First-principles data

Within HSE, an iridium dopant on a hafnium site in m-HfO2 (net magnetization 0 μB (q = -5), 1 μB (q = -6), metastable geometry for q = -5) (remark: the same atoms are lower as another defect; an unsure charge correction; the host also self-traps holes; such values missed their lab check) is found to have an emission bandwidth at 0 K for hole capture by a center of charge -6 of 0.45 eV.
Pd on Al's site in α-Al2O3 (R-3c) (net spin 2 μB at charge -1 and 1 μB at charge -2) was studied in DD-r²SCAN (remark: such values missed their lab check), where its full width at half maximum of the emission band at 0 K for electron capture at charge -1 equals 0.69 eV and its emission bandwidth at 0 K for hole capture by a center of charge -2 equals 0.68 eV.
P on C's site next to a vacancy of Si in 4H-SiC (P63mc) (on the hexagonal site of C and the quasi-cubic site of Si, net spin 1 μB at charge -2 and 0 μB at charge -3, in a metastable form at charge -3) was studied in HISS (remark: the same atoms are lower as another defect; such values missed their lab check), where its emission bandwidth at 0 K for hole capture by a center of charge -3 equals 0.40 eV.
A nitrogen vacancy complexed with a silicon vacancy in beta-Si3N4 (N site with 3 Si ligands, mean bond length 1.73 Å, net spin moment 1 μB when the charge is -2 and 0 μB when it is -3) was studied in DD-r²SCAN (remark: one charge is never the lowest (negative U); such values missed their lab check), where its full width at half maximum of the emission band at 0 K for electron capture at charge -2 equals 0.64 eV and its emission bandwidth at 0 K for hole capture by a center of charge -3 equals 0.54 eV.
A gallium vacancy in GaN (total magnetic moment 1 μB for q = -2 and 0 μB for q = -3) was studied in HISS (remark: such values missed their lab check), where its full width at half maximum of the emission band at 0 K for electron capture at charge -2 equals 0.46 eV and its emission bandwidth at 0 K for hole capture by a center of charge -3 equals 0.44 eV.
Within HSE, a substitutional rhodium atom in Ge (total magnetic moment 1 μB for q = 0 and 0 μB for q = -1) (remark: such values missed their lab check) is found to have a full width at half maximum of the emission band at 0 K for electron capture at charge 0 of 0.10 eV and an emission bandwidth at 0 K for hole capture by a center of charge -1 of 0.09 eV.
Within DD-r²SCAN, In on Si's site in diamond cubic Si (Fd-3m) (net spin 1 μB at charge 0 and 0 μB at charge -1) (remark: depends on the cell's size; such values missed their lab check) is found to have a full width at half maximum of the emission band at 0 K for electron capture at charge 0 of 0.08 eV and an emission bandwidth at 0 K for hole capture by a center of charge -1 of 0.05 eV.
A technetium dopant on a gallium site in monoclinic Ga2O3 (Ga site with 6 O ligands, mean bond length 2.00 Å, net spin moment 3 μB when the charge is +1 and 2 μB when it is 0) was studied in HISS (remark: the host also self-traps holes; such values missed their lab check), where its emission bandwidth at 0 K for hole capture by a center of charge 0 equals 0.56 eV.
Within HSE, a sulfur dopant on a silicon site in zinc-blende SiGe (ordered compound, not a random alloy, M_tot(q = +1) = 1 μB, M_tot(q = 0) = 0 μB) (remark: such values missed their lab check) is found to have a full width at half maximum of the emission band at 0 K for electron capture at charge +1 of 0.06 eV and an emission bandwidth at 0 K for hole capture by a center of charge 0 of 0.06 eV.
Within HSE, a vacancy of In in bixbyite In2O3 (Ia-3) (on the In site with 6 O neighbours at a mean 2.19 Å, net spin 3 μB at charge +2 and 2 μB at charge +1) (remark: the same atoms are lower as another defect; the spin is unsure; such values missed their lab check) is found to have a full width at half maximum of the emission band at 0 K for electron capture at charge +2 of 0.47 eV.
Silver in an interstitial position in α-quartz SiO2 (total magnetic moment 1 μB for q = +2 and 0 μB for q = +1) was studied in HISS (remark: such values missed their lab check), where its full width at half maximum of the emission band at 0 K for electron capture at charge +2 equals 0.65 eV.
Si on Zr's site in monoclinic ZrO2 (P21/c) (net spin 0 μB at charge 0 and 1 μB at charge -1, in a metastable form at charge 0) was studied in DD-r²SCAN (remark: the host also self-traps holes; such values missed their lab check), where its emission bandwidth at 0 K for hole capture by a center of charge -1 equals 0.42 eV.